Simulation summary

crystal; symmetry; system; functional; theoretical band gap [eV]
YScInN3; P4/nmm, tetragonal; (100) slab, 9.9 Å thick film; HSE06; 1.3